Simulation summary

4H-silicon carbide, substitutional As impurity at the Si site adjacent to a C vacancy (AsSi–VC), on the hexagonal site of Si and the quasi-cubic site of C, net spin 0 μB at charge +3 and 1 μB at charge +2 by DD-r2SCAN (remark: the pair isn't bound at some charges) → mass-weighted displacement ΔQ between charge states +3 and +2 1.87 amu^½ Å, maximum atomic displacement between charge states +3 and +2 0.20 Å
monoclinic hafnium oxide, Ir in an interstitial position (Ir_i), net spin 0 μB at charge +1 and 1 μB at charge 0 by DD-r2SCAN (remark: one charge is never the lowest (negative U)) → mass-weighted displacement ΔQ between charge states +1 and 0 6.40 amu^½ Å, maximum atomic displacement between charge states +1 and 0 0.44 Å
alpha-gallium nitride, substitutional Li impurity at the Ga site (LiGa), net spin 2 μB at charge 0 and 1 μB at charge -1 by HSE06 → mass-weighted displacement ΔQ between charge states 0 and -1 1.74 amu^½ Å, maximum atomic displacement between charge states 0 and -1 0.16 Å
α-quartz silica, Pt in an interstitial position (Pt_i), net spin 1 μB at charge +1 and 0 μB at charge 0 by HISS → mass-weighted displacement ΔQ between charge states +1 and 0 8.77 amu^½ Å, maximum atomic displacement between charge states +1 and 0 0.41 Å
beta-silicon nitride, substitutional P impurity at the Si site (PSi), net spin 1 μB at charge 0 and 0 μB at charge -1, in a metastable form at charge 0 by r²SCAN (remark: one charge is never the lowest (negative U); it has rearranged away from the named sites) → mass-weighted displacement ΔQ between charge states 0 and -1 8.29 amu^½ Å, maximum atomic displacement between charge states 0 and -1 1.38 Å
diamond cubic Si in Fd-3m, S on Si's site, net spin 0 μB at charge +2 and 1 μB at charge +1 by HISS → mass-weighted displacement ΔQ between charge states +2 and +1 0.42 amu^½ Å, maximum atomic displacement between charge states +2 and +1 0.02 Å
α-Al2O3 in R-3c, Rh on Al's site, net spin 1 μB at charge -1 and 2 μB at charge -2 by DD-r2SCAN → mass-weighted displacement ΔQ between charge states -1 and -2 2.00 amu^½ Å, maximum atomic displacement between charge states -1 and -2 0.16 Å
InGaZnO4 (IGZO) in P2/m, no. 10, N in an interstitial position (N_i), with its cations ordered, net spin 2 μB at charge +1 and 1 μB at charge 0, in a metastable form at charge +1 by r²SCAN (remark: one charge is never the lowest (negative U)) → mass-weighted displacement ΔQ between charge states +1 and 0 3.00 amu^½ Å, maximum atomic displacement between charge states +1 and 0 0.16 Å